LAK on r²SCAN geometries predicts that a Zn atom (bonded to 4 O; 3.36 Å from the defect) at interstitial H (charge -1; as H on metal; nearest metals Ga at 1.6 Å, Zn at 1.8 Å, Ga at 3.0 Å, Ga at 3.1 Å and Ga at 3.2 Å) in Ga-Zn-O in the amorphous phase (Ga:Zn at. ratio 2:1) (remark: such values missed their lab check; a learned potential made the glass; usually not the lowest form at this charge; includes a lasting rearrangement of the glass) has a quadrupole coupling C_Q of ⁶⁷Zn of 19.6 MHz.
PBEsol ΔSCF on r²SCAN+rVV10 geometries predicts that a surface Hf atom (bonded to 6 O, and to F of the adsorbate; 1.1 Å below the adsorbate-free surface's top heavy atom; Hf-O 1.92 to 2.62 Å, Hf-adsorbate F 2.31 Å) beside reacted hexafluorobutadiene (split into C4F4 (on Hf and O) and 2 × F (on Hf)) on bare monoclinic HfO2(001) (coverage 0.95 per nm²) (remark: its lab check passed, but had no case like this; the surface is metastable, as it has a lower form; its calibration, in a metal, may not carry over; other products may be lower; less sure for a transition metal in a compound) has a core-level Hf 4f7/2 binding energy (from the vacuum level of the adsorbate-free surface, calibrated to one measured line) of 21.95 eV.
LDA predicts that sphalerite-structure GaN:Cr (25 at.% of cations) (cell and ions relaxed to zero stress, single Ga36Cr12N48 SQS cell) (remark: not checked against measurements; a structure has almost no gap, so the k-mesh may be too coarse) has an energy relative to the wurtzite phase of -26.9 meV per formula unit.
r²SCAN with semicore states predicts that a Ga atom (bonded to 4 O at 1.83 to 1.88 Å) in a-InGaZnO (In:Ga:Zn = 3:2:1) (quenched structure 5, no defects) (remark: such values missed their lab check; a learned potential made the glass) has a quadrupole coupling C_Q of ⁷¹Ga of 14.3 MHz.
r²SCAN+rVV10 predicts that Al,W-codoped polar orthorhombic Hf0.5Zr0.5O2 (Pca2₁) with 12.5% Al and 6.25% W on the cation sites (unstressed, one Hf13Zr13Al4W2O64 SQS, uniform polarization inversion, SA-type oxygen displacement across the cation planes, Pbcm structure on the path) has a mean travel of the anions relative to the cations of 0.833 Å and an effective charge of an anion over its travel of -2.04 e.
HISS gives Sb on La's site in hexagonal La2O3 (P-3m1) (net spin 0 μB at charge +2 and 1 μB at charge +1, in a metastable form at charge +2) (remark: one charge is never the lowest (negative U); the host also self-traps holes; such values missed their lab check) a vertical emission energy if radiative (hole capture at charge +1) of 0.94 eV and a vertical photoionization energy (hole release from charge +2) of 4.41 eV.
PBEsol on HSE06 geometries predicts that Mg_Ga–Fe_Ga in β-gallium(III) oxide (C2/m) (charge 0, spin 2, on the Ga site with 6 O at a mean 2.00 Å and the Ga site with 6 O at a mean 2.00 Å, about C1 symmetry, nucleus: Fe with 6 O at 1.79 to 2.10 Å, part of the defect and with the most spin) (remark: transition-metal guests' couplings missed their lab check; the orbital term is left out, and may be large) has an isotropic ⁵⁷Fe hyperfine coupling a of -14.4 MHz and an axial ⁵⁷Fe hyperfine coupling b (A∥ = a + 2b) of 3.66 MHz.
optB88-vdW//rev-vdW-DF2 gives SiH3CH3* on acac-precovered CoSi(100) (mixed Co–Si termination, 2.6 acac ligands/nm²) (1.56 nm² cell, acac: acetylacetonate) (remark: the same calculation in rev-vdW-DF2 missed its lab check on clean surfaces; it may split as it lands; the clean surface's cell may differ in width; it binds differently on the clean surface) a change in adsorption energy from the clean surface (positive if weaker) of 0.64 eV.
PBEsol gives Al-doped antipolar Pbca ZrO2 (Al on 12.5% of cation sites, compensating vacancies on 3.12% of O sites) with the dopants filling adjacent cation planes normal to the polar-phase b axis one after another (variable-cell relaxation to zero stress, Zr28Al4O62 supercell) (remark: not checked against measurements) a theoretical band gap (counting any defect levels) of 3.55 eV.
r²SCAN+rVV10 gives SiMe3(NMe2) adsorbed on a free monolayer of MoSe2 (associative (non-dissociative) adsorption at 0.66 nm⁻²) a shortest nonbonded distance from adsorbate H to surface Se of 2.99 Å and a largest change in Si-N bond length on adsorption of 0.011 Å.
ωB97X-D3(BJ) predicts that gaseous CoCp(thf) (name: (cyclopentadienyl)(tetrahydrofuran)cobalt) has a shortest Co-C distance (center to ligand) of 2.112 Å, a longest Co-C distance (center to ligand) of 2.173 Å, a Co-O distance of 2.017 Å and a Cp-Co-O angle of 154 degrees.
DD-PBE0 on HSE06 geometries predicts that H_i–Zn_Sn in rutile stannic oxide (charge 0, spin 1/2, about C1 symmetry, nucleus: Zn with 4 O at 1.95 to 2.18 Å, part of the defect, 2.35 Å from the atom with the most spin) (remark: the isotropic part lacks core polarization) has an isotropic ⁶⁷Zn hyperfine coupling a of -3.44 MHz and an axial ⁶⁷Zn hyperfine coupling b (A∥ = a + 2b) of 0.18 MHz.
r²SCAN+rVV10 on rev-vdW-DF2 geometries predicts that an ordered monolayer of the carboxylic acid C3H6O2 (R-COOH → RCOO* + ½ H2, R = ethyl) on adsorbate-free Rh(111) surface (remark: not checked against measurements; a small difference, which magnifies errors) has a reaction energy per added molecule (on going from 4.02 to 4.60 per nm², negative if favourable) of -1.4 eV and a reaction energy per added molecule (on going from 4.60 to 5.36 per nm², negative if favourable) of -1.2 eV.
ωB97X-D3(BJ) predicts that gaseous Cr(CO)4(NH3) (name: amminetetracarbonylchromium) has a shortest Cr-C distance (center to ligand) of 1.829 Å, a longest Cr-C distance (center to ligand) of 1.901 Å, a Cr-N distance of 2.176 Å, a smallest C-Cr-C angle of 88 degrees, a largest C-Cr-C angle of 173 degrees and a smallest C-Cr-N angle of 93 degrees.
rev-vdW-DF2 gives the reaction H2* + Cl* → HCl* + H* on Si-terminated Mo3Si(110) precovered with 8.9 Cl per nm² (1.35 nm² of surface per periodic cell) (remark: the layer rearranges into a higher form than its reference, and a lower one may exist; the barrier may be too low, as DFT didn't follow the whole path) a H-H distance in the transition state (breaking bond) of 1.76 Å, a H-Cl distance in the transition state (forming bond) of 1.32 Å, a magnitude of the transition state's imaginary frequency (rigid slab) of 296 cm-1, a net Bader charge on the adsorbate in the transition state of -0.57 e and a zero-point correction to the forward barrier of 0.10 eV.
HSE06 gives an added F atom (bonded to 1 Ga at 2.12 Å, 1 Zn at 2.14 Å and 1 In at 2.20 Å; 3.5 Å into the amorphous InGaZnO4 from the interface) at an O vacancy with added F (charge +1; 3.5 Å into the amorphous InGaZnO4 from the interface) in a stack of simulation model 2 of a non-crystalline SiO2 layer over non-crystalline InGaZnO4 (remark: one small model of the interface) an intrinsic-atomic-orbital (IAO) charge of F (ground state) of -0.57 e.
PBE0-D3(BJ)/SMD//B3LYP-D4 predicts that water-induced Si–Si bond scission in the SiH(SiH3)2-SiH3 cluster model of silicon in aqueous solution (1 extra explicit H2O, pure water with no added etchant, direct, adduct-free) (remark: this method missed its lab check; a structure keeps a stray imaginary mode) has a Gibbs energy barrier at 25 °C (largest rise from the reactants or any minimum reached first) of 160.5 kJ/mol and a log10 of the Eyring rate per bond in s⁻¹ (25 °C, in pure water) of -15.3.
HSE06 (relaxed in HSE06) gives interstitial H in amorphous In-W oxide (In:W = 5:1) (mean over samples, Fermi level at the conduction band minimum, against ½H2) (remark: a learned potential made the glass; the activation energy is too high, to judge by measurements on In-Ga-Zn oxides) a lowest formation energy plus long-range migration barrier (charge +1) of 0.50 eV.
ωB97M-V/C-PCM//B3LYP-D4 predicts that the aqueous cleavage of the Si-P bond of SiF3-PH2 (a cluster model of phosphorus-doped silicon) by HF2⁻ (3 further explicit waters, etchant at 1 mol/L, associative path) (remark: this method missed its lab check) has a Gibbs energy of the reactant complex relative to the separated reactants (25 °C) of 39.1 kJ/mol, a Gibbs energy of the first intermediate relative to the separated reactants (adduct, 25 °C) of -13.5 kJ/mol, a Gibbs energy of the second transition state relative to the separated reactants (Si-F forms and H transfer, 25 °C) of 8.4 kJ/mol, a Gibbs energy of the second intermediate relative to the separated reactants (adduct, 25 °C) of -2.0 kJ/mol, a Gibbs energy of the third transition state relative to the separated reactants (2 H transfers, 25 °C) of 3.6 kJ/mol and a Gibbs energy of the third intermediate relative to the separated reactants (adduct, 25 °C) of -93.2 kJ/mol.
r2SCAN gives Li at an Ti site in a-Ti42Si8N50 (unweighted average over sites) (remark: a learned potential made the glass) a Bader charge of Li of 0.88 e, a Bader volume of Li of 3.1 Å³, a magnetic moment of Li of 0 μB and a distance from Li to its nearest atom of 1.99 Å.
rev-vdW-DF2//r²SCAN+rVV10 gives F-covered W(100) at a coverage of 30.0 F atoms/nm², starting from the clean surface (simulation cell with a 0.80 nm² cross-section parallel to the surface) (remark: a rebuilt layer, which a real surface needn't reach; r2SCAN+rVV10 missed its lab check on level shifts; r2SCAN+rVV10's magnetism here may be an artefact) a work function of 5.60 eV and a change in work function from the unmodified surface of 1.03 eV.
harmonic transition-state theory on rev-vdW-DF2 predicts that the reaction Al(N(CH3)2)3* → Al(N(CH3)2)2* + N(CH3)2* on Al-terminated θ-CuAl2(001) precovered with 8.2 Cl per nm² (1.83 nm² of surface per periodic cell) (remark: this method missed its lab check on clean surfaces' barriers; the surface itself rearranges; the layer rearranges into a higher form than its reference, and a lower one may exist; getting through the layer probably has a higher barrier; only an estimate, as no saddle converged; may be too fast, as any rise to the separated fragments isn't counted) has a log10 of the forward rate constant in s⁻¹ (200 °C) of -5.6, a log10 of the forward rate constant in s⁻¹ (300 °C) of -3.2, a log10 of the forward rate constant in s⁻¹ (400 °C) of -1.5 and a log10 of the reaction probability per collision from the gas (300 °C, if the layer doesn't block it) of -14.0.
r2SCAN gives B_i in an a-HfO2 stack with TiN(001) electrodes on both sides (at interface 1, 1.3 Å away from the last atomic plane of the electrode, 8.6×10¹³ cm⁻²) (remark: one site in one model; not checked against measurements) a formation energy at the electrode's Fermi level (against α-rhombohedral B) of 1.81 eV.
HSE06 on r²SCAN geometries predicts that cubic BN (F-43m) with Mg on 1.56% of the B sites (1.3×10²¹ cm⁻³) (periodic array of neutral dopants, at the undoped r2SCAN lattice, no spin-orbit coupling) (remark: not checked against measurements) has a theoretical band gap of the undoped host of 5.786 eV.
ωB97M-V/SMD//B3LYP-D4 predicts that the first transition state in the aqueous cleavage of the Si-O bond of Si(CF3)(OH)2-OSiH3 (a cluster model of a low-k film or a silane's monolayer) by HF with H3O⁺ (3 further explicit waters, etchant at 1 mol/L, its parts already together, associative path; at this point: Si-F forms and H transfer) has a Si-O Wiberg bond order (bond to the leaving group) of 0.76, an intrinsic atomic orbital charge on the central Si of 1.77 e, an intrinsic atomic orbital charge on the leaving O of -1.00 e and a Si-F Wiberg bond order (forming bond) of 0.17.
r2SCAN predicts that Al-site-doped AlSb (F-43m) with 2.7×10²⁰ Cd atoms per cm³ (1.56% of that sublattice) (periodic dopant array, charge state q = 0, cell fixed to the undoped r2SCAN+rVV10 lattice, no SOC) (remark: not checked against measurements) has a Fermi level below the valence band edge (undoped host with as many holes in rigid bands) of 0.110 eV and a density of states at the Fermi level (undoped host with as many holes in rigid bands) of 3.7e+21 per eV per cm³.
HISS gives C substituting for Si near the SiO2/4H-SiC interfaces on the (0001) and (000-1) faces, model 3 (in 4H-SiC at a depth of 1.6 Å from its C-face (000-1) interface with SiO2 (no. 2), 4 C in the site's first shell) (remark: one site in one model; includes a wider rearrangement of the stack; the same calculation in HSE06 missed its lab check) an effective correlation energy U (charge -1) of -0.83 eV.
LAK on r²SCAN geometries predicts that an O atom (bonded to 1 In and 2 Zn; 2.63 Å from the defect) at interstitial H (charge -1; as a hydroxyl; nearest metals Zn at 2.3 Å, Zn at 2.4 Å, Zn at 2.7 Å, In at 2.7 Å and In at 3.0 Å) in In-Zn-O in the amorphous phase (In:Zn at. ratio 2:1) (remark: such values missed their lab check; a learned potential made the glass; it may ionize in a larger cell; metals trap two of the electrons, and in HSE06 such forms are almost never as stable as charge +1; the sign means little, as η is near 1) has a quadrupole coupling C_Q of ¹⁷O of -5.06 MHz.
r²SCAN+rVV10//rev-vdW-DF2 gives SiH3CH3 on CH3O-covered, Si-terminated NbSi2(10-12) (CH3O coverage 7.8 nm⁻²) (1.53 nm² of surface per periodic cell) (remark: the same calculation in rev-vdW-DF2 missed its lab check on clean surfaces; the surface itself rearranges; an adsorbed state may be short-lived; it binds differently on the clean surface) a change in adsorption energy from the clean surface (positive if weaker) of 0.65 eV.
ωB97M-V//ωB97X-D3(BJ) gives the gas-phase dissociative ionization e⁻ + P(NEtMe)2(OH) → P(NEtMe)(OH) + NEtMe⁺ (rearranged) + 2 e⁻ (remark: not checked against measurements) a thermochemical threshold energy at 0 K of 8.27 eV.
HSE06 gives F_i–Cl_O in monoclinic zirconium dioxide (charge -1, spin 1/2, on the O site with 3 Zr at a mean 2.09 Å, about C1 symmetry, nucleus: Zr with 7 O at 2.04 to 2.35 Å and 1 Cl at 3.26 Å, 4.01 Å from the atom with the most spin) (remark: hardly checked against measurements for such a metal; much of the isotropic part may be the PAW potential's error; the isotropic part is numerically unsure by about 3 MHz; the orbital term is left out, and may be large; the isotropic part lacks core polarization) an isotropic ⁹¹Zr hyperfine coupling a of 3.15 MHz.
r2SCAN gives O at the Σ5 (001) twist grain boundary in fcc Al (A = 0.80 nm² per solute) (remark: only its sign was checked against measurements) a Rice-Wang change in the work of separation per solute atom (negative if embrittling) (solute at its most stable site on either fracture surface) of 0.08 eV and a change in the work of separation per area (solute at its most stable site on either fracture surface) of 0.02 J/m².